First-principles data

Calculations on a sheet of GeBiSbTe4 with rev-vdW-DF2 (remark: doubtful) yield a valence band maximum below the vacuum level of 5.38 eV.
Calculations on a sheet of WSeTe (two layers, parallel, Te over a hollow) with r²SCAN (remark: doubtful) yield a valence band maximum below the vacuum level of 5.47 eV.
With PBEsol+D3(BJ), we obtain for a sheet of InGaSe2 (parallel bilayer, Se-on-In stacking) (remark: doubtful) a valence band maximum below the vacuum level of 5.59 eV.
Calculations on a sheet of PbI2 (2L, θ = 180°, I atop I) with LDA yield a valence band maximum below the vacuum level of 6.23 eV.